Calculated properties

DFT (PBE) predicts that monoclinic AlGa$_2$As$_2$Sb (No. 8) (-2.25% axial strain in the [001] direction) has a lattice parameter a of 13.85 angstrom, a lattice parameter b of 4.205 angstrom, a unit-cell edge length c of 5.755 angstrom, a D$_{calc}$ of 4.771 g/cm^3, an average distance from each atom to its closest neighbor of 2.508 angstrom and a distance from gallium to the closest atom in its first coordination shell of 2.489 angstrom.
DFT (r2SCAN) gives Ti4GeSi7 (C2) a lattice parameter a of 4.816 angstrom, a lattice parameter b of 8.269 angstrom, a unit-cell edge length c of 8.563 angstrom, a D$_{calc}$ of 4.487 g/cm^3, an average distance from each atom to its closest neighbor of 2.532 angstrom and a conventional-cell β of 90.04 degrees.